First-principles data

1. arsenic dangling bond with two Ga back-bond neighbors near the interface between Al<sub>2</sub>O<sub>3</sub> and As-terminated GaAs(001), 0.7 Å into the GaAs from interface 1, the upper As-terminated (001) face of GaAs against Al2O3: r2SCAN (remark: one site in one model; shallow levels aren't counted) equilibrium charge state with E<sub>F</sub> = E<sub>VBM</sub> of GaAs 1 e, equilibrium charge state with E<sub>F</sub> at the conduction band edge of GaAs -1 e